regular Si-Si bond with added N near the SiO2/Si(001) interface (model 2), 1.9 Å deep in Si, measured from interface 1 by DFT-r2SCAN (remark: one site in one model; the defect moves or rebonds away from this site; not checked against measurements) → ΔE_rxn for passivation (ref. molecular N2, EF at Si midgap, neg. = exothermic) -1.17 eV, reaction energy ΔE of defect + NH3 → passivated defect + 3/2 H2 (Fermi level at Si midgap, negative when exothermic) -0.18 eV